DFT results

Calculations on Tl4Se3S in Fmm2 with LAK (remark: doubtful: it includes the strain energy of another functional's geometry) yield a mixing enthalpy with respect to I4/mcm TlSe and I4/mcm TlS of 3.191 meV/atom.